Computed values

We ran DD-PBE0 on HSE06 geometries on As on Ga's site in wurtzite GaN [P63mc] (charge +1, spin 1/2, about C3v symmetry, nucleus: Ga with 4 N at 1.95 Å, 3.03 Å from the atom with the most spin) (remark: this charge is never the stable one; the isotropic part lacks core polarization) and found that its isotropic hf interaction constant a of ⁶⁹Ga is -9.96 MHz and its b(⁶⁹Ga) (axial hf term, A∥ = a + 2b) is 0.57 MHz.
We ran HSE on v$_{Ga}$ in β-gallium sesquioxide (charge -2, spin 1/2, on the Ga site with 4 O at a mean 1.84 Å, about Cs symmetry, nucleus: Ga with 6 O at 1.92 to 2.05 Å, part of the defect, 3.64 Å from the atom with the most spin) (remark: the state is in doubt; the isotropic part lacks core polarization) and found that its isotropic hf interaction constant a of ⁶⁹Ga is -1.34 MHz and its b(⁶⁹Ga) (axial hf term, A∥ = a + 2b) is 0.40 MHz.